First-principles data

RPBE gives FeSi-type cobalt monosilicide a RPBE-calculated chlorine adsorption energy ΔE_Cl* of -0.742 eV.